Calculated properties

palladium telluride (Pd2Te) (Pnma, orthorhombic), C_i by r2SCAN -> binding energy (BE) of one additional C atom -3.00 eV, lattice volume expansion due to a single carbon interstitial 11.5 Å^3, C-induced change in net cell magnetic moment (one atom added) 0.00 Bohr magnetons
hafnium tantalum nitride (Hf4TaN4) (I4/m, tetragonal), C_i by r2SCAN -> binding energy (BE) of one additional C atom 1.61 eV, lattice volume expansion due to a single carbon interstitial 3.0 Å^3, C-induced change in net cell magnetic moment (one atom added) 0.00 Bohr magnetons
Co7NiSi16 (Fm-3m), interstitial C by r2SCAN (remark: with one Co atom pushed out of its site, with the framework broken) -> binding energy (BE) of one additional C atom -3.10 eV
zirconium titanium nitride (ZrTiN) (Pmmn, orthorhombic), C_i by r2SCAN -> binding energy (BE) of one additional C atom 1.91 eV, lattice volume expansion due to a single carbon interstitial 1.5 Å^3, C-induced change in net cell magnetic moment (one atom added) 0.00 Bohr magnetons
Ti7SiN8 (Fm-3m, cubic), C_i by r2SCAN (remark: with the framework broken) -> binding energy (BE) of one additional C atom -3.20 eV
ScHf5N4 (C2/m), interstitial C by LDA -> binding energy (BE) of one additional C atom 2.78 eV, lattice volume expansion due to a single carbon interstitial 1.9 Å^3, C-induced change in net cell magnetic moment (one atom added) 0.00 Bohr magnetons
scandium iron boride (ScFeB4) (Pbam, orthorhombic), C_i by r2SCAN (remark: with the framework broken) -> binding energy (BE) of one additional C atom -3.97 eV
L12 Ni3Ge, C_i by r2SCAN -> binding energy (BE) of one additional C atom -1.12 eV, lattice volume expansion due to a single carbon interstitial 9.0 Å^3, C-induced change in net cell magnetic moment (one atom added) -1.53 Bohr magnetons